Calculated properties

With PBEsol, we obtain for IrSi₂ (No. 225) an electron-phonon coupling constant λ of 0.723 and an electrons' mean free path at 300 K of 6.023 nm.
With LDA, we obtain for YRh₂Sn (No. 139) a density of states within about 0.2 eV of the Fermi level of 0.355 states/eV per atom and a mean Fermi velocity of 5.796 10⁵ m/s.
Calculations on IrPt₂Fe (No. 47) with PBEsol+SOC (remark: not the ground state) yield a magnetic moment of 0.8 μB per atom.
With HSE06, we obtain for Ti3W3Au2 (R32) (remark: doubtful: it includes the strain energy of another functional's geometry) a formation energy of 0.0 eV per atom.
With PET-OMAD-S (machine-learned potential), we obtain for BaPdCdGa (No. 160) (uniaxial strain ε = +1% along [0001]) a volume of 26 Å³ per atom.
Calculations on PdAu (No. 51) with LAK yield a computed band gap of 0.0 eV.
With HSE06, we obtain for Ga₆P₄AsSb (No. 156) a computed smallest direct gap of 0.310 eV and a hole mass (harmonic mean over directions) of 0.217 m_e.
Calculations on Sr₂PdSe (No. 166) (in the Ba₂PdSe lattice) with r2SCAN yield a computed band gap of 1.0 eV.
With HSE06, we obtain for TiAg₂Al (No. 225) a lowest optical phonon at the zone centre (negative if imaginary) of 114.9 cm⁻¹.
With PET-OMAD-S (machine-learned potential), we obtain for TiCu₂Al (No. 225) (+1% biaxial strain parallel to (110)) (remark: without LO-TO splitting) a highest zone-center phonon of 285 cm⁻¹.
With PBEsol, we obtain for AgCuIn2Se4 (I-42m) an elastic constant C44 of 25.80 GPa, a Poisson's ratio (Hill average) of 0.360, a longitudinal speed of sound in a polycrystal of 3.784 km/s, a transverse speed of sound in a polycrystal of 1.771 km/s and an elastic Debye temperature of 201.5 K.
Calculations on Lu₃ScS₈ (No. 1) with PBEsol yield a computed band gap of 1.5 eV.
Calculations on ZrSi₄C₅ (No. 156) with PBEsol yield a volume of 11 Å³ per atom.
With r2SCAN, we obtain for BaPdF₆ (No. 225) a volume of 22 Å³ per atom.
With PBEsol, we obtain for CaAg₂SiS₃Se (No. 1) (remark: doubtful: the gap is so narrow that the bands may be inverted) an electron effective mass of 0.24 electron masses.
Calculations on FeCo₄Al₃ (No. 123) (in the FeCo₄Ga₃ lattice) with HSE12s yield a magnetic moment of 1.3 μB per atom.
With HSE06, we obtain for CuBC₄N₄ (No. 215) (uniaxial strain ε = -3% along [001]) a lowest optical phonon at the zone centre (negative if imaginary) of 86.97 cm⁻¹.
With PBEsol, we obtain for AgTl₃As₂Se₂ (No. 115) a shear modulus (Hill average) of 15.08 GPa, a Young's modulus (Hill average) of 40.91 GPa, an elastic constant C11 of 73.99 GPa, an elastic constant C12 of 28.88 GPa, an elastic constant C13 of 41.34 GPa and an elastic constant C33 of 56.09 GPa.
With HSE06+D3(BJ), we obtain for HfZrSe2Te2 (Cm) (+1.5% biaxial strain in the (100) plane) an energy relative to the unstrained cell of 3.408 meV/atom and a mean in-plane stress, positive in tension of 1.543 GPa.
With PBE0, we obtain for InGaO3 (R3c) (+1.5% biaxial strain in the (0001) plane, other dimensions held) a computed smallest direct gap of 3.939 eV. In experiments on unstrained InGaO3 (β-Ga2O3 type, C2/m), the band gap is 3.3 eV (approximate).
Calculations on RbLiCd₃O₄ (No. 8) (ε = +1% along [010], all other strain components zero) with GW (G₀W₀@HSE06) yield a computed band gap of 2.3 eV.
Calculations on TaNb₂Al₉ (No. 69) with PBEsol yield a bulk modulus of 136 GPa.
With MS-B86bl, we obtain for TaCoIr2 (I-4m2) a volume of 14 Å³ per atom.
Calculations on ScPt₂Zn₂Ga₂ (No. 166) with HSE06 yield a computed band gap of 0.0 eV.
Calculations on Ni₃Ge (No. 194) (uniaxial strain ε = -2.4% along [1-100]) with PET-OMat-S (machine-learned potential) yield an energy relative to the unstrained cell of 4.640 meV/atom and a uniaxial stress, positive in tension of -5.500 GPa.
With HSE06, we obtain for Pb4S2SeTe (I-4m2) (at 1 GPa) a lattice constant a of 6.153 Å, a lattice constant c of 12.21 Å, a density of 7.900 g/cm³, a mean distance to the nearest neighbour of 2.964 Å, a shortest distance from Se to its first shell of neighbours of 3.081 Å and a longest distance from Se to its first shell of neighbours of 3.138 Å.
Calculations on SnHfSiGeO₇ (No. 1) with PBEsol yield an electron effective mass of 1.41 electron masses.
Calculations on Zr3SeS2 (R32) with HSE06 yield a transverse speed of sound in a polycrystal of 3.834 km/s and an elastic Debye temperature of 480.1 K.
With PBEsol, we obtain for InSb-IV (No. 63) (uniaxial strain ε = -1.2% along [001]) a lowest optical phonon at the zone centre (negative if imaginary) of 17.63 cm⁻¹.
Calculations on Ba₄SSe₃ (No. 166) with PBEsol yield a volume of 34 Å³ per atom.
Calculations on Hf2ZrSSe5 (Cm) (+2% biaxial strain in the (001) plane, other dimensions held) with HSE06+D3 yield a lowest optical phonon at the zone centre (negative if imaginary) of 55.37 cm⁻¹.
With N12, we obtain for BaRuAs₂ (No. 166) a volume of 22 Å³ per atom.